{"compound": "VOCl", "space_group": "Pmmn", "system": "at 600 K", "method": "r2SCAN+U+rVV10", "κ_lat (a axis) [W/m·K]": 10, "lattice thermal conductivity along [010] [W/m·K]": 9.4, "LTC along the c-axis [W/m·K]": 0.87}
{"compound": "Ca3MgMnO6", "space_group": "R-3c", "system": "at 300 K", "method": "r2SCAN+U", "κ_lat (a axis) [W/m·K]": 6.1, "lattice thermal conductivity along [010] [W/m·K]": 6.1, "LTC along the c-axis [W/m·K]": 9.5}
{"compound": "Lu3AlO6", "space_group": "Cmc21", "system": "at 600 K", "method": "DFT-r2SCAN", "κ_lat (a axis) [W/m·K]": 2.7, "lattice thermal conductivity along [010] [W/m·K]": 2.3, "LTC along the c-axis [W/m·K]": 3.4}
{"compound": "gamma′-GaSe", "space_group": "R-3m", "system": "at 600 K", "method": "r2SCAN+rVV10", "lattice thermal conductivity [W/m·K]": 6.8, "k_L (no isotope scattering) [W/m·K]": 6.9, "lattice thermal conductivity of a polycrystal with 100 nm grains [W/m·K]": 4.2, "lattice thermal diffusivity α_L [mm²/s]": 4.1, "constant-volume volumetric heat capacity ρc_v [MJ/(m³ K)]": 1.66, "heat-capacity-weighted anharmonic linewidth (% of frequency)": 1.7}
{"compound": "Sr3Si2B6O16", "space_group": "P-1", "system": "at 600 K", "method": "DFT-r2SCAN", "κ_lat (a axis) [W/m·K]": 3.1, "lattice thermal conductivity along [010] [W/m·K]": 1.8, "LTC along the c-axis [W/m·K]": 3.6}
{"compound": "NdBi2O4Br", "space_group": "P4/mmm", "system": "at 600 K", "method": "DFT-r2SCAN", "κ_lat (a axis) [W/m·K]": 4.0, "lattice thermal conductivity along [010] [W/m·K]": 4.0, "LTC along the c-axis [W/m·K]": 0.70}
{"compound": "BiAlO3", "space_group": "R-3", "system": "at 600 K", "method": "r2SCAN+rVV10", "κ_lat (a axis) [W/m·K]": 8.3, "lattice thermal conductivity along [010] [W/m·K]": 8.3, "LTC along the c-axis [W/m·K]": 1.7}
{"compound": "CoGa(BO3)2", "space_group": "R-3", "system": "at 300 K", "method": "r2SCAN+U", "lattice thermal conductivity [W/m·K]": 29, "k_L (no isotope scattering) [W/m·K]": 29, "lattice thermal conductivity of a polycrystal with 100 nm grains [W/m·K]": 15, "lattice thermal diffusivity α_L [mm²/s]": 9.7, "constant-volume volumetric heat capacity ρc_v [MJ/(m³ K)]": 2.95, "heat-capacity-weighted anharmonic linewidth (% of frequency)": 0.82}